Simulation summary

Q: What does MS-PBEl give for V2CS (P63/mmc)?
A: The density of states within about 0.2 eV of the Fermi energy is 0.645 states/eV per atom.

Task: estimate the BLYP result for tetragonal Ni2CaAs2 (P4/nmm) (ε_biax = -4.5% in the (001) plane) (remark: doubtful: the k-mesh, or the interpolation on it, may be too coarse).
Answer: density of states within about 0.2 eV of the Fermi energy 0.567 states/eV per atom

Q: What does SCAN give for Hf4SnC2As (P-6m2)?
A: The density of states within about 0.2 eV of the Fermi energy is 0.241 states/eV per atom.

Task: estimate the revTPSS result for trigonal Ag4Au5Sb (P3m1).
Answer: density of states within about 0.2 eV of the Fermi energy 0.268 states/eV per atom

Q: What does r²SCAN+SOC give for rhombohedral Mo3NbHf2 (R-3m) ((0001) in-plane biaxial strain of +2%, no out-of-plane cell relaxation)?
A: The density of states within about 0.2 eV of the Fermi energy is 0.582 states/eV per atom.

Q: What does PBEsol give for rhombohedral AlAg4 (R-3m)?
A: The density of states within about 0.2 eV of the Fermi energy is 0.285 states/eV per atom, the polycrystalline shear modulus in the Voigt-Reuss-Hill approximation is 34.22 GPa, the modulus of elasticity (Hill average) is 93.38 GPa, the second-order elastic constant C11 is 163.3 GPa, the second-order elastic constant C12 is 94.68 GPa and the second-order elastic constant C13 is 81.74 GPa.

Task: estimate the r2SCAN result for rhombohedral CrTa3Zr2 (R-3m).
Answer: density of states within about 0.2 eV of the Fermi energy 1.388 states/eV per atom

Q: What does HSE06 give for ZrTaMo4 (Cmmm)?
A: The density of states within about 0.2 eV of the Fermi energy is 0.430 states/eV per atom.

Task: estimate the revTPSS result for monoclinic In3S4 (C2/m).
Answer: density of states within about 0.2 eV of the Fermi energy 0.173 states/eV per atom

Task: estimate the HSE06 result for In3AsSb2 (Cm) (+1.6% uniaxial strain along [010], other dimensions held).
Answer: density of states within about 0.2 eV of the Fermi energy 0.335 states/eV per atom

Task: estimate the r2SCAN result for cubic Cu7V (Fm-3m).
Answer: density of states within about 0.2 eV of the Fermi energy 0.435 states/eV per atom, spin polarization around the Fermi energy -3.11 % and largest local magnetic moment (spin contribution) 2.285 μB

Task: estimate the SCAN result for tetragonal V2Zr2SiGe (I4mm).
Answer: density of states within about 0.2 eV of the Fermi energy 0.515 states/eV per atom

Task: estimate the r2SCAN result for AlB2-type NbB2 (P6/mmm) (+1.5% shear strain between [11-20] and [0001]).
Answer: density of states within about 0.2 eV of the Fermi energy 0.337 states/eV per atom, avg. Fermi velocity vF 8.415 10⁵ m/s, E(ε) − E(0) 1.514 meV atom⁻¹ and stress in shear 3.489 GPa

Task: estimate the r2SCAN result for CaCoPdGe2 (I-4m2).
Answer: density of states within about 0.2 eV of the Fermi energy 0.459 states/eV per atom, spin polarization around the Fermi energy 4.46 %, polycrystalline shear modulus in the Voigt-Reuss-Hill approximation 47.52 GPa, modulus of elasticity (Hill average) 122.0 GPa, second-order elastic constant C11 162.4 GPa and second-order elastic constant C12 40.51 GPa

Task: estimate the PBEsol result for In2SbSe (R-3m).
Answer: density of states within about 0.2 eV of the Fermi energy 0.349 states/eV per atom and avg. Fermi velocity vF 9.028 10⁵ m/s

Task: estimate the r2SCAN result for tetragonal Ni2Pd2CoFe5 (P4/mmm) (ε_biax = -1% in the (001) plane).
Answer: density of states within about 0.2 eV of the Fermi energy 0.614 states/eV per atom, spin polarization around the Fermi energy -56.00 %, largest local magnetic moment (spin contribution) 3.220 μB, E(ε) − E(0) 1.198 meV atom⁻¹ and average of the two in-plane principal stresses (tension taken as positive) -1.700 GPa

Q: What does r2SCAN give for LaAg2Cd2 (I4/mmm)?
A: The density of states within about 0.2 eV of the Fermi energy is 0.661 states/eV per atom.

Task: estimate the optB88-vdW result for orthorhombic FeMnGe (Pmmn) (ε_biax = +0.8% in the (001) plane).
Answer: density of states within about 0.2 eV of the Fermi energy 0.589 states/eV per atom, spin polarization around the Fermi energy -42.98 % and largest local magnetic moment (spin contribution) 2.786 μB

Task: estimate the LDA+SOC result for Ti2PSb (P63/mmc) (+2% uniaxial strain along [11-20], other dimensions held).
Answer: density of states within about 0.2 eV of the Fermi energy 0.354 states/eV per atom, E(ε) − E(0) 4.421 meV atom⁻¹ and tension-positive uniaxial stress 3.984 GPa

Q: What does r2SCAN give for PbGe3C2 (P3m1) (remark: doubtful)?
A: The density of states within about 0.2 eV of the Fermi energy is 0.103 states/eV per atom.

Q: What does LDA give for P3-VNaS2 (+2% [11-20] uniaxial strain) (remark: not the ground state)?
A: The density of states within about 0.2 eV of the Fermi energy is 0.972 states/eV per atom, the avg. Fermi velocity vF is 0.952 10⁵ m/s, the spin polarization around the Fermi energy is 97.33 % and the largest local magnetic moment (spin contribution) is 2.136 μB.

Task: estimate the r2SCAN result for Fe2Pt2Ni3 (Cmmm).
Answer: density of states within about 0.2 eV of the Fermi energy 0.727 states/eV per atom, spin polarization around the Fermi energy -61.70 % and largest local magnetic moment (spin contribution) 2.915 μB

Q: What does r2SCAN give for hexagonal ZnNb4C2As (P-6m2) (ε_biax = -1.5% in the (0001) plane)?
A: The density of states within about 0.2 eV of the Fermi energy is 0.348 states/eV per atom, the E(ε) − E(0) is 6.696 meV atom⁻¹ and the average of the two in-plane principal stresses (tension taken as positive) is -4.701 GPa.

Q: What does PBEsol give for tetragonal CoAu4Zr5 (P4/mmm) (remark: doubtful)?
A: The density of states within about 0.2 eV of the Fermi energy is 1.023 states/eV per atom and the largest local magnetic moment (spin contribution) is 0.678 μB.